Calculated properties

crystal, case, functional, remark, reaction energy of the ligand's uptake [eV]
GaF3 (01-12) facet at its site of sixfold coordination, "reaction Ga(OCH3)* + F* + CH3OH(g) → Ga(OCH3)2* + HF(g) at a top Ga atom (originally bonded to 6 F), 2.01 nm² surface cell", ωB97M-V//r2SCAN+rVV10, not checked against measurements; a state may be metastable, -0.09